compound	space group	system	theory	remark	result
tetragonal Zn2AgCu	P4/mmm, #123	-	r²SCAN	-	energy of formation -0.07 eV/atom
CoRu	Pmma	-	r²SCAN+DMFT at 600 K with a fixed double counting, paramagnetic, with an assumed rate for phonons	with mostly assumed scattering	resistivity at 600 K by DMFT 22 μΩ cm
telluronevskite (Bi3TeSe2)	P-3m1, #164	-	r²SCAN+D4, with independent particles	-	film's extinction coefficient k at 193 nm 1.23; film's refractive index n at 193 nm 0.81
tetragonal Mg2BaF6	P4/mmm, #123	-	r²SCAN	-	energy of formation -3.92 eV/atom
orthorhombic Co2FeTb2	Immm, #71	-	r²SCAN	-	volume 18.0 Å³/atom
Ba4Ge2Te5Se3	P1	-	r²SCAN+rVV10	-	net moment 0.00 μB/atom
cubic Mo2MgO4	Fd-3m, #227	-	HSE06, on the structure from r²SCAN+U+rVV10, of the electrons alone, at long wavelengths	-	birefringence 0.000; refractive index 2.229
monoclinic UNa5O5	C2/m, #12	-	r²SCAN	-	bulk modulus 70 GPa
CuRh2Te4	Fd-3m	-	r²SCAN, with independent particles	-	film's extinction coefficient k at 365 nm 2.36; film's refractive index n at 365 nm 1.86
monoclinic Zr5N2	C2/c, #15	-	r²SCAN, intrinsic part, bands filled at 300 K	-	spin Hall conductivity in r2SCAN with the spin along its own flow 55 ħ/e S/cm; spin Hall conductivity in r2SCAN -69 ħ/e S/cm
tetragonal CdHg2MgSe4	I-42m, #121	-	HSE06	-	theoretical band gap 1.09 eV
tetragonal Fe2Ba3O6	I4/mmm, #139	-	harmonic phonons (r²SCAN+U, with PBEsol+U's Born charges)	-	lowest optical phonon at Γ (negative if imaginary) by r2SCAN+U 67 cm⁻¹; highest phonon at Γ without the LO shift by r2SCAN+U 600 cm⁻¹; lowest phonon among the waves that double the cell (negative if imaginary) by r2SCAN+U 36 cm⁻¹; most imaginary phonon (negative, or 0 if there is none) by r2SCAN+U 0 cm⁻¹; top of the phonon spectrum by r2SCAN+U 633 cm⁻¹; mean phonon frequency by r2SCAN+U 263 cm⁻¹
orthorhombic Al5Ag5La2	Pmmm, #47	-	r²SCAN, with independent particles	-	film's extinction coefficient k at 193 nm 1.82; film's refractive index n at 193 nm 0.93; thickness for an optical density of 3 at 193 nm 62 nm
Cu2HgSiTeS3	Cm	(11-1) surface	r²SCAN+rVV10	may be polar	surface energy 0.57 J/m2
orthorhombic V4YGd3O16	C222, #21	-	r²SCAN	the magnetic order is undecided	net moment 0.29 μB/atom
cubic YGd3O6	Ia-3, #206	-	r²SCAN, at 300 K with vibrations	-	volume at 300 K with vibrations by r2SCAN 15.68 Å³ per atom